Simulation summary

crystal  symmetry  system  theory  remark  result
clean AlN(101̄0)  -  ordered monolayer of the carboxylic acid C12H25NO2 (R-COOH → RCOO* + H*, R = 11-aminoundecyl, H* on a surface anion), 4.32 molecules per nm², 2 per cell  rev-vdW-DF2  this kind of calculation missed its lab check  monolayer thickness (from the uncoated surface's top atom to the molecules', not counting H) 14.2 Å
missing Al atom near the interface of an Al₂O₃ film on Al₀.₂₅Ga₀.₇₅N(0001)  -  4.1 Å into the Al0.25Ga0.75N from interface 2, the N face, (000-1), of Al0.25Ga0.75N against Al2O3, at a site bonded to 4 N  TASK  one site in one model; the same calculation in HSE06 missed its lab check  effective correlation energy U (charge -1) 0.51 eV; effective correlation energy U (charge -2) 0.45 eV
non-crystalline In–Ga–Zn oxide with [In]:[Ga]:[Zn] = 2:3:1  -  O atom (of a hydroxyl; neighbours Zn at 1.97 Å (which has 4 O), In at 2.14 Å (5 O), In at 2.55 Å (6 O); H at 0.974 Å; 0.97 Å from the defect) at interstitial H (charge +1; as a hydroxyl; nearest metals Zn at 2.3 Å, Ga at 2.6 Å, In at 2.6 Å, In at 2.7 Å and Ga at 2.9 Å)  r²SCAN  not checked against measurements; a learned potential made the glass; without the cell's charged background, about 0.2 eV higher per unit of positive charge; with the core hole its sign may differ  initial-state O 1s binding-energy shift (relative to its element's mean in the defect-free film) 1.06 eV; initial-state O 1s binding-energy shift (relative to the same atom without the defect) 1.62 eV
niobium phosphide  I4₁md  freestanding (100) thin film (t = 0.67 nm), 4 atomic layers, with 2.6 Cl atoms/nm² adsorbed in an ordered layer on the top face  PBEsol + non-self-consistent spin-orbit coupling on rescaled r²SCAN geometries  -  density of states at the Fermi level (per atom of the conductor) 0.568 states/(eV atom)
reaction Ru(CH2CHCHCH2)(PhEt)* → Ru(CH2CHCHCH2)* + PhEt* on Ru(0001) precovered with 0.6 PhEt per nm²  -  1.59 nm² cell, PhEt: ethylbenzene  optB88-vdW//rev-vdW-DF2  the same calculation in rev-vdW-DF2 missed its lab check on clean surfaces' barriers; the top lies below the separated reactants or products  energy of the transition state relative to the gas-phase reactant -3.20 eV
an extra F atom in amorphous W64B20N16  -  mean over cells, at the most stable site  r²SCAN  a most stable site has a host atom moved to another place, and a lower one may have been missed; a learned potential made the glass  distance from F to the nearest host atom 2.10 Å; coordination number of F 3
cobalt monosilicide  P2₁3  interstitial Br atom (Brᵢ), most stable site, Br next to 3 Co and 3 Si, host Co displaced off the lattice sites  r²SCAN  -  Bader charge of Br -0.71 e; Bader volume of Br 15.3 Å³
hydroxylated monoclinic ZrO₂(1̄11) surface bearing 4.5 bridging OH per nm²  -  reaction O-H* + Ti(OiPr)4 → O-Ti(OiPr)3* + iPrOH (first ligand exchange), 1.33 nm² cell  r²SCAN+rVV10  -  H-O distance at the transition state (a bond that the reaction forms) 1.13 Å; Ti-O distance at the transition state (a bond that the reaction forms) 2.01 Å; O-H distance at the transition state (a bond that the reaction breaks) 1.29 Å; Ti-O distance at the transition state (a bond that the reaction breaks) 2.08 Å; lower bound on the transition state's imaginary frequency 722 cm-1
a shorted capacitor of polar (Pca21) ZrO2 (001) on Ti-ended TiN(111) and under Mo(110)  -  8 cation planes thick, rock-salt TiN and bcc Mo strained to fit the film, abrupt single-domain model, polarization counted from cubic fluorite, polarized away from the top interface  RPBE on r²SCAN+rVV10 geometries  the same calculation in HSE06 missed its lab check; a band edge is near the Fermi level in r2SCAN+rVV10, so carriers may spill into the film; electrons in the film probably pin an interface's barrier  electron barrier (interface that the polarization points away from) 1.17 eV; electron barrier (interface that the polarization points toward) 0.20 eV; hole barrier (interface that the polarization points away from) 2.79 eV; hole barrier (interface that the polarization points toward) 3.77 eV
a-Si₃N₄ whose surface holds 4.3 F and 4.3 NH per nm²  -  Al atom (bonded to 2 C and Cl, and to N of the surface) of intact adsorbed AlMe2Cl, coverage 0.86 per nm²  PBEsol ΔSCF on r²SCAN+rVV10 geometries  its lab check passed, but had no case like this; one small patch, and a learned potential made the glass; the surface is metastable, as it has a lower form; its calibration, in a metal, may not carry over  core-level Al 2p3/2 binding energy (from the vacuum level of the adsorbate-free surface, calibrated to one measured line) 77.67 eV
wurtzite gallium nitride  P6₃mc  In-on-Ga substitution adjacent to an interstitial H atom (In_Ga–Hᵢ), charge -1, atom: N with 3 Ga at 1.89 to 1.95 Å and 1 In at 2.14 Å, 2.1 Å from the defect  PBEsol ΔSCF on r²SCAN geometries  such values missed their lab check  core-level N 1s binding-energy shift (relative to the perfect crystal) -0.97 eV
shorted metal-ferroelectric-metal structure of Pca2_1 HfO₂(001) with Mo(110) as top and bottom electrodes  -  8 cation planes thick, bcc Mo strained to fit the film, abrupt single-domain model, polarization counted from cubic fluorite, with 1/2 N added for each outermost cation at its top interface  PBEsol with a finer k-mesh on r²SCAN+rVV10 geometries  not checked against measurements  energy difference between the polarities (polarized up minus down) -0.12 J/m²